First-principles data

Within HSE06, a substitutional boron impurity at the phosphorus site (B_{P}) (site 1 of 3) in NbTa5As3P3 (P3m1) (1-in-9 replacement) is found to have a substitution energy of 2.7 eV.
Within HSE06, a substitutional mercury impurity at the aluminum site (Hg_{Al}) (6-fold site) in Al3Pt2 (P-3m1) (1-in-18 replacement) is found to have a substitution energy of 2.4 eV.
A substitutional antimony impurity at the bismuth site (Sb_{Bi}) in Bi2OS2 (Ibam) (1-in-12 replacement) was studied in PET-MAD-S 1.6 (machine-learned potential), where its substitution energy equals 0.0 eV.
Within optB86b-vdW, a substitutional antimony impurity at the copper site (Sb_{Cu}) in anti-ReO3 tricopper nitride (1-in-24 replacement) (remark: doubtful: it includes the strain energy of another functional's geometry) is found to have a substitution energy of 1.3 eV.
A substitutional antimony impurity at the bismuth site (Sb_{Bi}) in BiInPt5 (P4/mmm) (1-in-4 replacement) was studied in HSE06, where its substitution energy equals -1.0 eV.
A substitutional palladium impurity at the gold site (Pd_{Au}) in Ag3Au2La3 (P31m) (1-in-6 replacement) was studied in PBEsol, where its substitution energy equals 0.0 eV.
Within PET-OMat-S (machine-learned potential), a substitutional magnesium impurity at the titanium site (Mg_{Ti}) in L12 titanium trialuminide (1-in-8 replacement) is found to have a substitution energy of 1.5 eV.
A substitutional zinc impurity at the cadmium site (Zn_{Cd}) (site 3 of 3) in CdPbS2 (P1) (1-in-6 replacement) was studied in LDA (remark: doubtful: it includes the strain energy of another functional's geometry), where its substitution energy equals 0.1 eV.
Within SCAN+rVV10, Ge substituting for Ti in HfZrTi2N4 (P4/mmm) (1 in 8) (remark: doubtful: it includes the strain energy of another functional's geometry) is found to have a substitution energy of 5.5 eV.
Within PBEsol, a substitutional indium impurity at the silicon site (In_{Si}) in Cu2LaGeSi (I4mm) (1-in-5 replacement) is found to have a substitution energy of 0.9 eV.
A substitutional hafnium impurity at the zirconium site (Hf_{Zr}) (site 2 of 2) in D024 Pt3Zr (P6_3/mmc) (1-in-8 replacement) was studied in WC (remark: doubtful: it includes the strain energy of another functional's geometry), where its substitution energy equals -0.2 eV.
Within PBEsol, a substitutional iridium impurity at the platinum site (Ir_{Pt}) (site 2 of 4) in Pt8Y3Ca (P3m1) (1-in-24 replacement) is found to have a substitution energy of 0.7 eV.
Within MS1, W substituting for Nb in Nb4BSi (P4/mcc) (1 in 16) (remark: doubtful: it includes the strain energy of another functional's geometry) is found to have a substitution energy of 0.5 eV.
Within HSE06, a substitutional gallium impurity at the mercury site (Ga_{Hg}) in ordered Cd0.75Hg0.25S (P-43m) (1-in-4 replacement) (remark: doubtful: it includes the strain energy of another functional's geometry) is found to have a substitution energy of -0.2 eV.
A substitutional cobalt impurity at the iron site (Co_{Fe}) in FeCa2SbO6 (P2_1/c) (1-in-4 replacement) was studied in HSE06 (remark: not the ground state), where its substitution energy equals 1.4 eV.
Within r2SCAN, a substitutional antimony impurity at the mercury site (Sb_{Hg}) in HgCu2SiSe2Te2 (Fmm2) (1-in-4 replacement) is found to have a substitution energy of 1.2 eV.